Calculations on LiS2Tl [Pna2_1, No. 33] with r²SCAN yield a ΔE_f of -0.76 eV/atom.

With HSE, we obtain for C18H16N2S2 [P21/c] a computed bandgap of 4.19 eV.

Calculations on SiSnSr2 [Amm2, No. 38] with r²SCAN yield a shear modulus G of 28.2 GPa, a Young modulus of 68.9 GPa, a Poisson's ratio of 0.22, a crystal density of 4.26 g/cm³, a bulk modulus of elasticity of 40.9 GPa and a Ranganathan–Ostoja-Starzewski anisotropy index of 0.17.

Calculations on AgAlGaZr [Pmmm, No. 47] with r²SCAN yield a ΔE_f of -0.40 eV/atom.

With r2SCAN + spin-orbit coupling, we obtain for Ba3AsN [Pnma] an E_g (r2SCAN+SOC) of 0.52 eV.

With r2SCAN+U, we obtain for Cl2Ni7O18Te6 [R-3, No. 148] an energy above the hull (EAH) of 0.0 meV per atom, a crystal density of 5.22 g/cm³ and a ΔH_f (incl. SOC) of -1.202 eV/atom.

With r2SCAN+rVV10, we obtain for ZnSbI [Cmcm] a computed E_g^dir (with SOC) of 0.70 eV.

With r²SCAN, we obtain for IrMg4RuSi2 [P-6m2, No. 187] an ε′(633 nm) of 1.3 and an imaginary permittivity ε″ at 633 nm of 11.

With r2SCAN shifted to the HSE06 gap, we obtain for HoWB4 [Pbam] (remark: 4f levels left out) a computed excess of the optical onset over the energy gap of 0.19 eV, a direct absorption onset at α = 10 μm⁻¹ of 0.95 eV, an α_direct at λ = 589 nm of 56 per μm and an ideal solar cell efficiency for a 0.5 μm thick absorber with direct absorption only of 9.0 %.

With r²SCAN, we obtain for Ag3GaIn4La2 [P-4m2, No. 115] a nearest-neighbour bond length d(Ag–In) of 2.65 Å, a nearest-neighbour bond length d(In–Ga) of 2.75 Å and a nearest-neighbour bond length d(La–In) of 3.48 Å.

With r²SCAN, we obtain for LaPdGa3 [I4mm] a stiffness coefficient c11 of 141 GPa, a stiffness coefficient c12 of 49.5 GPa, a stiffness coefficient c13 of 73.6 GPa, a stiffness coefficient c33 of 139 GPa, a stiffness coefficient c44 of 43.0 GPa and a stiffness coefficient c66 of 39.4 GPa.

Calculations on Br6CsPaRb [P-31c, No. 163] with r2SCAN+rVV10 shifted to the HSE06 gap yield a direct absorption onset at α = 1 μm⁻¹ of 4.71 eV, a computed excess of the optical onset over the energy gap of 1.33 eV, a direct absorption onset at α = 10 μm⁻¹ of 4.86 eV, an α_direct at λ = 589 nm of 0.00 per μm and an ideal solar cell efficiency for a 0.5 μm thick absorber with direct absorption only of 0.0 %.

With r2SCAN + spin-orbit coupling, we obtain for BiCd2F8K [Pmmm, No. 47] an E_g (r2SCAN+SOC) of 4.24 eV.

With r²SCAN, we obtain for Ti4C2BiS [P-6m2] a stiffness coefficient c11 of 272 GPa, a stiffness coefficient c12 of 118 GPa, a stiffness coefficient c13 of 73.0 GPa, a stiffness coefficient c33 of 250 GPa and a stiffness coefficient c44 of 81.1 GPa.

Calculations on BiMg4Pd15 [P4/mmm, No. 123] with r²SCAN yield an unscreened Drude plasma energy of 3.92 eV, a minimum unscreened ħω_p over polarizations of 3.58 eV, a plasmonic quality factor −ε_1/ε_2 at 633 nm of 0.27, a solar absorptance of an opaque sample of 35 %, a daylight transmittance of a 10 nm film of 21 % and a spectral width of the indefinite-permittivity range of 0.00 eV.

Calculations on Ca2IrAl3 [P63/mmc] with r²SCAN yield a V/N of 19.5 Å³/atom.

Calculations on MgRbTe3U [P2_1/m, No. 11] with r2SCAN+rVV10 yield a V/N of 38.3 Å³/atom.

With r²SCAN, we obtain for NPdTi2 [Cmcm, No. 63] a free-carrier plasma frequency of 3.63 eV, an rms Fermi velocity ⟨v_F²⟩^(1/2) of 3.74 ×10⁵ m/s, a bulk resistivity × electron mean free path of 14.7 ×10⁻¹⁶ Ω m², a lowest plasma frequency ω_p of 2.63 eV, a maximum plasma energy ħω_p of 4.31 eV and a ρλ along the most favorable axis of 11.3 ×10⁻¹⁶ Ω m².

With r²SCAN, we obtain for Sc4Hf3ZrN8 [R-3m] a total DOS at the Fermi energy calculated with SOC of 0.23 per eV per atom and a cohesive energy with SOC of 6.98 eV/atom.

Calculations on C18H12N2O4 [P-1, No. 2] with r2SCAN+rVV10 yield a stiffness coefficient c45 of -0.3 GPa, a stiffness coefficient c46 of 0.8 GPa and a stiffness coefficient c56 of 1.5 GPa.

Calculations on Au4GeMg5 [P4/mmm, No. 123] with r²SCAN (remark: metallic, and in good metals electrons carry most of the heat) yield a ratio of bulk modulus to shear modulus of 3.16, a longitudinal elastic wave velocity (v_l) of 3.59 km/s, a shear-wave speed c_s of 1.69 km/s, a Debye velocity of 1.91 km/s, a Debye temp. of 217 K and a minimum lattice thermal conductivity κ_min of 0.57 W m⁻¹ K⁻¹.

Calculations on BaCl4Pd [Pbcn, No. 60] with r2SCAN+rVV10 yield an electron effective mass of 1.40 m0.

With r²SCAN, we obtain for Ce4Ga2O4S5 [P1, No. 1] a Ga 4p electron count per atom (filled states) of 1.1, a Ga 4p-band center vs. E_F (occupied states) of -3.46 eV, an O 2p electron count per atom (filled states) of 4.6, an O 2p-band center vs. E_F (occupied states) of -4.22 eV, a S 3p electron count per atom (filled states) of 4.6 and a S 3p-band center vs. E_F (occupied states) of -2.99 eV.

With r²SCAN, we obtain for AlFO [P2_1/c, No. 14] a stiffness coefficient c44 of 40.2 GPa, a stiffness coefficient c55 of 50.1 GPa, a stiffness coefficient c66 of 115 GPa, a stiffness coefficient c15 of 43.0 GPa, a stiffness coefficient c25 of 38.8 GPa and a stiffness coefficient c35 of 35.1 GPa.

With r2SCAN+U, we obtain for Ba3FeSb2O9 [C2/m] an absolute value of the spin moment μ_S at the Fe site (SOC included) of 3.44 Bohr magnetons.

With r²SCAN, we obtain for Au6Ba2GaIn [C2/m, No. 12] an In NQCC (absolute value) of 198 MHz, a highest In NQR frequency of 32.1 MHz, a V_zz(Ga) of 6.11 ×10²¹ V/m², an electric field gradient asymmetry η at the gallium nucleus of 0.46, a Ga NQCC (absolute value) of 25.3 MHz and a highest Ga NQR frequency of 13.1 MHz.

Calculations on Se4SiSn2 [P2_1/c, No. 14] with r2SCAN+rVV10 yield a computed minimum direct band gap of 1.54 eV and a computed band gap with SOC of 1.46 eV.

Calculations on Cs2LiGdAt6 [Fm-3m] with r2SCAN+rVV10 yield a magnetic moment of 0.00 μB/atom.

Calculations on AlHf3 [P6_3/mmc, No. 194] with r²SCAN yield an Al NQCC (absolute value) of 0.254 MHz and a highest Al NQR frequency of 0.076 MHz.

With r²SCAN, we obtain for Ag3Sr3Zn2 [Cmcm, No. 63] an unscreened Drude plasma energy of 3.35 eV, a minimum unscreened ħω_p over polarizations of 2.55 eV, a ħω of the lowest plasmon of 4.35 eV, a transparency window width above the plasmon energy of 0.00 eV, a plasmonic quality factor −ε_1/ε_2 at 633 nm of 0.86 and a solar absorptance of an opaque sample of 30 %.

Calculations on Ni2Sc2Sn [Immm, No. 71] with r²SCAN yield a Sn 5p electron count per atom (filled states) of 3.4 and a Sn 5p-band center vs. E_F (occupied states) of -3.33 eV.

With r²SCAN, we obtain for AgLa2Ni4Si3 [P-4m2, No. 115] a La 5d electron count per atom (filled states) of 2.3, a La 5d-band center vs. E_F (occupied states) of -2.81 eV, a La 4f electron count per atom (filled states) of 0.2, a La 4f-band center vs. E_F (occupied states) of -1.93 eV, a Ni 3d electron count per atom (filled states) of 8.9 and a Ni 3d-band center vs. E_F (occupied states) of -1.94 eV.